DFT results

CaNi9Si2 (I41/amd) | r²SCAN | reflectance (450 nm): 62 % | reflectance (550 nm): 63 % | reflectance (633 nm): 64 % | reflectance (650 nm): 64 %